Computed values

Within r2SCAN meta-GGA, Y3CuAu3 (#44) is found to have a perceptual lightness L* of 85, an a* value of -8, a b* value of 20 and a metric chroma C*_ab of 21.
Within r2SCAN meta-GGA, Mo3CrB4 (#38) is found to have a perceptual lightness L* of 80, an a* value of -1, a b* value of 8 and a metric chroma C*_ab of 8.
Within r2SCAN meta-GGA, LaIr12B6 (#166) is found to have a perceptual lightness L* of 80, an a* value of 1, a b* value of 1 and a metric chroma C*_ab of 1.
Within r2SCAN meta-GGA, Mg2Ag5Al3 (#12) is found to have a perceptual lightness L* of 87, an a* value of 0.00, a b* value of -1 and a metric chroma C*_ab of 1.